DFT results

At the PBEsol+DMFT level, orthorhombic NbTe4W (Amm2) shows a computed band gap of 0.00 eV.
According to r²SCAN+D3(BJ)-ATM, orthorhombic BaSSe3Sr3 (Pmmm) has a computed band gap of 2.54 eV.